Computed values

formula, symmetry, system, functional, remark, conduction band minimum below the vacuum level [eV]
BiTeI, P3m1, "sheet, 3 layers", HSE06@PBE, doubtful, 3.77
Al1 I1 Li1 P1(11-20), "R3m, no. 160", d_slab = 6.3 Å, LDA, "doubtful: the cells may differ in a second way, such as a distortion that only some of them made, so their differences needn't come from the stated change", 3.67
GaNbO4, Cmmm, "(010) surface, 10.0 Å film", PBEsol, -, 5.58
WMoS2Te2, Cm, "sheet, 2 layers", LDA, doubtful, 5.93